DFT results

gaseous Co(acac)2⁺, quintet, cation of: bis(acetylacetonato)cobalt; B2GP-PLYP-D3(BJ)//ωB97X-D3(BJ) (remark: the triplet is spin-contaminated, so the true gap may differ much); triplet–quintet electronic energy gap, E(triplet) − E(quintet): 0.21 eV
gaseous RuHF, name: fluorohydridoruthenium; B2GP-PLYP-D3(BJ)//ωB97X-D3(BJ) (remark: a ground state's spin is unsure); triplet–quintet electronic energy gap, E(triplet) − E(quintet): 0.29 eV
gaseous MoCpH2⁻, quintet, anion of: (cyclopentadienyl)dihydridomolybdenum; B2GP-PLYP-D3(BJ)//ωB97X-D3(BJ); triplet–quintet electronic energy gap, E(triplet) − E(quintet): 0.08 eV
gaseous Co(NMe2)2⁺, quintet, cation of: bis(dimethylamido)cobalt; PBE0-D3(BJ)//ωB97X-D3(BJ) (remark: the triplet is spin-contaminated, so the true gap may differ much; a ground state's spin is unsure); triplet–quintet electronic energy gap, E(triplet) − E(quintet): 0.08 eV
gaseous NiO2, name: nickel dioxide; PBE0-D3(BJ)//ωB97X-D3(BJ) (remark: the triplet is spin-contaminated, so the true gap may differ much; a ground state's spin is unsure); triplet–quintet electronic energy gap, E(triplet) − E(quintet): 0.00 eV
gaseous Mo(CO)(NH3), name: ammine(carbonyl)molybdenum; r²SCAN-D4//ωB97X-D3(BJ); triplet–quintet electronic energy gap, E(triplet) − E(quintet): 0.37 eV
gaseous CoF2(NH2), name: amidodifluorocobalt; PBE0-D3(BJ)//ωB97X-D3(BJ); triplet–quintet electronic energy gap, E(triplet) − E(quintet): 0.51 eV
gaseous MoCl(OEt), name: chloro(ethoxo)molybdenum; PBE0-D3(BJ)//ωB97X-D3(BJ); triplet–quintet electronic energy gap, E(triplet) − E(quintet): 0.79 eV
gaseous MnH(CO)2, name: dicarbonylhydridomanganese; B2GP-PLYP-D3(BJ)//ωB97X-D3(BJ) (remark: a ground state's spin is unsure; spin-contaminated); triplet–quintet electronic energy gap, E(triplet) − E(quintet): -0.12 eV
gaseous W(CO)(NH3), name: ammine(carbonyl)tungsten; ωB97M-V//ωB97X-D3(BJ) (remark: the triplet is spin-contaminated, so the true gap may differ much); triplet–quintet electronic energy gap, E(triplet) − E(quintet): 0.47 eV
gaseous Fe(allyl)⁻, quintet, anion of: (allyl)iron; ωB97M-V//ωB97X-D3(BJ) (remark: the triplet is spin-contaminated, so the true gap may differ much); triplet–quintet electronic energy gap, E(triplet) − E(quintet): 0.30 eV
gaseous WCl3⁻, quintet, anion of: tungsten trichloride; PBE0-D3(BJ)//ωB97X-D3(BJ) (remark: the triplet is spin-contaminated, so the true gap may differ much); triplet–quintet electronic energy gap, E(triplet) − E(quintet): 0.57 eV